BaFeH<sub>8</sub> in P4/nmm, No. 129 by HSE -> theoretical bandgap 3.86 eV
UCo<sub>2</sub>Ge<sub>2</sub> in I4/mmm, No. 139 by r²SCAN -> mass per unit volume 10.39 g/cm^3, formation energy ΔE<sub>cp</sub> relative to the most competing phases -89 meV/atom, energy of cohesion 4.94 eV atom⁻¹, density of states at the Fermi level 0.49 per eV per atom
Fe<sub>2</sub>Ni<sub>2</sub>SiP in P2<sub>1</sub>/m, No. 11, no spin by r²SCAN -> average volume per atom 10.6 A^3/atom
HfNi<sub>4</sub>As<sub>2</sub> in P4<sub>2</sub>/mnm, No. 136 by r²SCAN -> Ni d-band mismatch vs. Pd (occupied states) 0.46 eV
Li<sub>2</sub>RhO<sub>3</sub> in C2/m, No. 12 by r²SCAN -> current spin polarization along the optimal direction 0.0 %, maximum altermagnetic spin splitting 0.00 eV, mean altermagnetic spin-splitting energy ⟨ΔE⟩ 0.000 eV
TlSbTe<sub>2</sub> in R-3m, No. 166 by HSE06 with spin-orbit coupling -> spin–orbit lowering of the HSE06 gap E<sub>g</sub> 0.32 eV
FeF3 in R32, element: Fe by PBEsol+U+V (U and V by linear response) -> maximum local magnetic moment (PBEsol+U+V) 3.97 Bohr magnetons
CsAl<sub>2</sub>Cl<sub>7</sub> in C2, No. 5 by HSE -> theoretical minimum direct band gap 6.91 eV
Tl<sub>2</sub>HgSb<sub>2</sub>Te<sub>5</sub> in R3m, No. 160 by r2SCAN+rVV10 -> average volume per atom 32.4 A^3/atom
MnI<sub>2</sub>·2H<sub>2</sub>O in Cm, No. 8 by r2SCAN+rVV10 -> formation enthalpy -0.95 eV atom⁻¹ [experiment: MnI2(H2O)2 (phase not stated): formation enthalpy -201.4 kcal/mol (298 K)]
CsTiF4 in Imma by r²SCAN -> mass per unit volume 3.65 g/cm^3, formation energy ΔE<sub>cp</sub> relative to the most competing phases 54 meV/atom, energy of cohesion 4.95 eV atom⁻¹
Lu<sub>3</sub>ScO<sub>6</sub> in R-3, No. 148 by r²SCAN -> average volume per atom 13.4 A^3/atom